Task: estimate the HSE result for Co2Pd2SbAs (P4mm).
Answer: calculated band gap 0.0 eV

Q: What does HSE12s give for Sr2Ca4SeTe5 (C2/m) (+2% uniaxial strain along [010], other dimensions held)?
A: The calculated band gap is 2.4 eV.

Q: What does r²SCAN give for SnPb3STe3 (P3m1) (remark: doubtful: this method may have relaxed the cell to another structure than the given one)?
A: The calculated band gap is 1.1 eV.

Q: What does HSE give for TaW₂SiMo₂ (I4/mmm)?
A: The calculated band gap is 0.0 eV.

Task: estimate the HSE06+D3 result for In₄TeSeS₂ (P1) (ordering with Cm symmetry, 30% of pairs unlike).
Answer: calculated band gap 1.3 eV

Task: estimate the DFT-LDA result for SrZn₄Sn (F-43m).
Answer: calculated band gap 0.0 eV

Q: What does HISS give for Nb4Rh4As3P (Pm)?
A: The calculated band gap is 0.0 eV.

Q: What does HSE give for AgFeSnSe₄ (Imma) (under biaxial strain of +1% in the (001) plane) (remark: doubtful)?
A: The calculated band gap is 0.3 eV.

Task: estimate the rVV10 result for C₆H₈N₁₀O₁₀ (P-1) (remark: doubtful: the cell isn't fully relaxed).
Answer: calculated band gap 2.2 eV

Q: What does DD-r2SCANH give for CO2 (Pbcn)?
A: The calculated band gap is 11.9 eV.

Q: What does HSE give for molybdenum triselenide (Pnma)?
A: The calculated band gap is 0.5 eV.

Task: estimate the HSE result for Rb2MgCdF6 (Fm-3m) (+1% biaxial strain in the (001) plane).
Answer: calculated band gap 7.2 eV

Task: estimate the DFT-LDA result for CoAg₃Cu₂ (C2/m) (parallel spins).
Answer: calculated band gap 0.0 eV

Task: estimate the GGA-PBEsol result for FeCoMnNi (P2/m) (remark: not the ground state).
Answer: calculated band gap 0.0 eV

Task: estimate the r²SCAN result for AgYPo2 (Fd-3m).
Answer: calculated band gap 1.0 eV

Task: estimate the SG4 result for In₃Ga₄P₃Sb₄ (R3m) (pressurized to 8 GPa).
Answer: calculated band gap 0.0 eV

Task: estimate the DFT-LDA result for C6H18SSi2 (C2/c) (at 4 GPa).
Answer: calculated band gap 5.2 eV

Task: estimate the DD-RSH-CAM result for MgSnO₂ (I4mm).
Answer: calculated band gap 3.7 eV

Task: estimate the HSE06+D3 result for IrPO2F6 (Cmmm).
Answer: calculated band gap 2.1 eV

Q: What does ωB97X give for montroydite (mercuric oxide) (under biaxial strain of -1.6% in the (010) plane)?
A: The calculated band gap is 7.4 eV.
When unstrained HgO (Pnma) is measured, the band gap is 2.21 eV (300 K).

Task: estimate the GW (G₀W₀@r2SCAN) result for Pb3CdTe4 (R-3m).
Answer: calculated band gap 0.8 eV

Task: estimate the mBJ result for CuAgGa₄As₂Te₄ (C222) (pressurized to 8 GPa).
Answer: calculated band gap 1.1 eV

Q: What does HSE06+D3(BJ) give for Ga4S3Se2Te (Cm) (on the lattice of In4S3Se2Te)?
A: The calculated band gap is 0.9 eV.

Q: What does HSE give for Co₃NiCu₂ (Amm2)?
A: The calculated band gap is 0.0 eV.